DFT results

Within r2SCAN+rVV10, one Ne atom on free-standing monolayer 1H-MoS2 with a hole of one ring (three Mo and three S columns) (in the van der Waals well) is found to have a largest absolute site moment pointing against the main moment, in its PAW sphere of 0.31 μB and a maximum local moment magnitude, PAW-sphere integrated of 0.39 μB.
Within HSE06-D3(BJ) on r2SCAN+rVV10 geometries, one HCl molecule on free-standing graphene with a six-atom hole (one ring) (in its physisorption well) (remark: the molecule can also react with the sheet) is found to have a largest absolute site moment pointing against the main moment, in its PAW sphere of 0.58 μB and a maximum local moment magnitude, PAW-sphere integrated of 0.58 μB.
one H atom on free-standing monolayer h-BN with a single B vacancy (at the transition state for passing through) was studied in HSE06-D3(BJ) on r2SCAN+rVV10 geometries (remark: the top is no saddle, but the path's highest minimum), where its largest absolute site moment pointing against the main moment, in its PAW sphere equals 0.61 μB, its maximum local moment magnitude, PAW-sphere integrated equals 0.61 μB and its calculated band gap at Γ for a periodic sheet of 71 atoms equals 2.44 eV.